Calculations on Y3Si5 on Si, La first, doped to 3 × 10²⁰ cm⁻³ with PBE yield a work of separation of 2.76 J/m2.
With r²SCAN, we obtain for a (101)-oriented AuCd-type IrMo surface a specific surface energy of 3.22 J/m2.
With the study of a defect (r2SCAN+rVV10, against HSE06's band edges), we obtain for the point defect Be_B in BPSe2S2 (space group P-4) a defect formation energy at mid-gap under the most favorable growth conditions of 0.27 eV.
Calculations on the (001) surface of BaRh2B2H (space group I4/mmm) with r²SCAN yield a WF of 1.88 eV.